Calculations on Hg2TeS (P-4m2) with PET-OMat-S+D3(BJ) (machine-learned potential) yield a mixing enthalpy with respect to F-43m HgTe and F-43m HgS of 21.34 meV/atom.